Simulation summary

## Ag2B (P63/mmc)
PET-OMat-S (machine-learned potential) results
Hill-averaged shear modulus GH: 35.93 GPa
E_VRH: 96.06 GPa
elastic constant C11: 127.4 GPa
elastic constant C12: 70.72 GPa
elastic constant C13: 83.25 GPa
elastic constant C33: 167.7 GPa

## monoclinic Ag1 Br1 Ga2 S3 (Cm, #8)
HSE results
lattice constant a: 12.71 angstrom
b-axis length: 3.709 angstrom
lattice constant c: 7.306 angstrom
ρ: 4.130 g/cm^3
mean nearest-neighbour distance: 2.312 angstrom
conventional-cell β: 98.60 °

## Si2SnGe (P-4m2), 1 + 1 superlattice
vdW-DF-C09 results
mean atomic volume: 24.7 Å³/atom

## orthorhombic S1 Se1 Sn3 Te1 (Imm2, #44)
HSE results
formation energy: -0.31 eV/atom

## rhombohedral Ag1 Au1 (R-3m, #166)
RPA@r2SCAN results
formation energy: -0.04 eV/atom
measured: Ag0.5Au0.5 (alloy, Fm-3m): formation enthalpy = -0.95 kcal/mol, or -0.0412 eV/atom (solid solution)

## tetragonal Cu4 Ga1 In1 Mn1 Zn1 (P4mm, #99), 2 + 2 superlattice
PBEsol+DMFT results
largest lasting magnetic moment of any d shell in the paramagnetic regime: 3.410 μ_B
largest instantaneous d-electron local moment: 3.565 μ_B

## MoWFe2Pt4 (P4/mmm), 1 + 1 superlattice
LDA (VWN) results
net spin moment: 0.80 μB per atom

## cubic Al2 Ni1 (Fm-3m, #225)
DFT-LDA results
mean atomic volume: 14.5 Å³/atom